DFT results

| formula | space group | case | functional | volume [Å³/atom] |
|---|---|---|---|---|
| ordered AlP0.25Sb0.75 | Pmm2 | biaxial ε∥ = -1%, (001) plane | MACE-MPA-0+D3(BJ) (machine-learned potential) | 26.1 |
| O6 Sn1 Sr2 Ti1 | P4/mmm | - | DFT (PBE) | 13.0 |
| S4 Se2 Zr3 | P-3m1 | - | PBE+D3(BJ) | 22.6 |
| Al1 N2 Ta1 | P-3m1 | - | SevenNet-l3i5 (machine-learned potential) | 9.8 |